r²SCAN gives Hf3MnIr2 (space group P4/mmm) a ΔE_hull of 72 meV atom⁻¹.
r²SCAN gives RbBaFeH6 (space group F-43m) a ΔE_hull of 2 meV atom⁻¹, a cohesive energy per atom of 2.72 eV/atom and a ρ of 3.65 g/cc.
r²SCAN gives La5GaGe2 (space group I4/mcm) a ΔE_hull of 38 meV atom⁻¹, a cohesive energy per atom of 4.50 eV/atom, an electronic density of states at the Fermi level N(EF) of 0.74 per eV per atom, a γ_band of 14.00 mJ/(mol K²) and a ρ of 6.42 g/cc.
r2SCAN+rVV10 gives Ba6PdAs2 (space group C2/m) a ΔE_hull of 62 meV atom⁻¹, a cohesive energy per atom of 3.50 eV/atom, an electronic density of states at the Fermi level N(EF) of 0.27 per eV per atom, a γ_band of 5.85 mJ/(mol K²) and a ρ of 4.05 g/cc.
r²SCAN predicts that Fe3CoPd12 (space group P4/mmm) has a ΔE_hull of 21 meV atom⁻¹, an electronic density of states at the Fermi level N(EF) of 0.62 per eV per atom and a γ_band of 23.5 mJ/(mol K²).
r2SCAN+rVV10 predicts that Tb6FeBi2 (space group P-62m) has a ΔE_hull of 19 meV atom⁻¹.
r²SCAN gives tungsten dioxide (WO2) (space group I41md) a ΔE_hull of 35 meV atom⁻¹, a cohesive energy per atom of 6.62 eV/atom, an electronic density of states at the Fermi level N(EF) of 0.14 per eV per atom, a γ_band of 0.96 mJ/(mol K²), a ρ of 10.71 g/cc and a spin-orbit-corrected formation energy per atom of -2.049 eV/atom. As measured, WO2 (P21/c) has a cohesive energy of 6.63 eV per atom (atomization enthalpy at 298 K, from measured heats, thermochemical cycle), a density of 10.8 g/cm³ and a formation enthalpy of -570 kJ/mol, or -1.97 eV/atom (298 K).
r2SCAN+U+rVV10 gives Fr2CoCl5 (space group I4mm) a ΔE_hull of 72 meV atom⁻¹, a ρ of 4.22 g/cc and a spin-orbit-corrected formation energy per atom of -1.506 eV/atom.
r²SCAN gives BaBi(PO4)2 (space group P-3) a ΔE_hull of 92 meV atom⁻¹, a cohesive energy per atom of 5.15 eV/atom, a ρ of 5.06 g/cc and a spin-orbit-corrected formation energy per atom of -2.291 eV/atom.
r²SCAN gives Ti2Mn3Ru (space group P63/mmc) a ΔE_hull of 118 meV atom⁻¹.
r²SCAN gives Sr3LaZnRuO8 (space group Amm2) a ΔE_hull of 5 meV atom⁻¹.
r²SCAN gives RbK2AgF6 (space group P21/c) a ΔE_hull of 20 meV atom⁻¹.
r2SCAN+rVV10 gives K6OBr3 (space group R-3c) a ΔE_hull of 18 meV atom⁻¹, a cohesive energy per atom of 2.82 eV/atom and a ρ of 2.41 g/cc.
r2SCAN+rVV10 gives AuNpI6 (space group C2/m) a ΔE_hull of 71 meV atom⁻¹.
r²SCAN predicts that La2FeNi3As4 (space group P-4m2) has a ΔE_hull of 36 meV atom⁻¹.
r²SCAN predicts that ScTi2Mn9 (space group R-3m) has a ΔE_hull of 83 meV atom⁻¹.
r²SCAN gives CuIn4 (space group I4/mmm) a ΔE_hull of 30 meV atom⁻¹.
r²SCAN predicts that Sc3HfZr4 (space group Pmn21) has a ΔE_hull of 33 meV atom⁻¹.
r²SCAN gives MgZr5Sb3 (space group P63/mcm) a ΔE_hull of 63 meV atom⁻¹.
r²SCAN predicts that V2Al (space group I4/mmm) has a ΔE_hull of 76 meV atom⁻¹.
r2SCAN+U predicts that Mn3AlO6 (space group P-1) has a ΔE_hull of 89 meV atom⁻¹, an electronic density of states at the Fermi level N(EF) of 0.11 per eV per atom, a γ_band of 2.6 mJ/(mol K²) and a ρ of 4.37 g/cc.
r²SCAN predicts that CsHg3F9 (space group P6/mmm) has a ΔE_hull of 37 meV atom⁻¹.
r2SCAN+U predicts that Mn2FeO4 (space group C2/c) has a ΔE_hull of 8 meV atom⁻¹ and a ρ of 4.87 g/cc.
r2SCAN+rVV10 predicts that IrMoSe4 (space group P1) has a ΔE_hull of 78 meV atom⁻¹, a cohesive energy per atom of 4.57 eV/atom, a ρ of 7.79 g/cc and a spin-orbit-corrected formation energy per atom of -0.502 eV/atom.